{"formula": "hydrogen-free silicon oxycarbide glass with 9 atomic percent carbon (simulated as Si42C10O64)", "case": "one Ne atom, transition state for passage through the bottleneck of one cell (ring of 14 Si, 1 C and 13 O), centred 2.97 Å from the nearest atom of the undeformed glass, tightest contact Ne to O at 2.97 Å", "xc": "r²SCAN+rVV10", "remark": "the glass is a bond-switching model; the top is approximate, as no saddle converged", "net Bader charge of the neon atom [e]": -0.01, "Δr_max of the host atoms [Å]": 0.04, "ΔE_strain of the amorphous host [eV]": 0.00}